DFT results

Ca2LaNbO6 in R3
functional: r2SCAN
conduction-band effective mass: 4.70 m₀

Y3GaOS in P21/m, monoclinic
functional: HSE06
calculated band gap: 0.00 eV

TbNiSb2 in P4/nmm, tetragonal
functional: r2SCAN
⟨V_Bader⟩(Tb): 17.6 Å^3
⟨V_Bader⟩(Ni): 14.3 Å^3
⟨V_Bader⟩(Sb): 28.5 Å^3

ZrVO4 in C2/m, monoclinic
functional: r2SCAN+U
⟨V_Bader⟩(Zr): 10.6 Å^3
⟨V_Bader⟩(V): 7.3 Å^3
⟨V_Bader⟩(O): 14.9 Å^3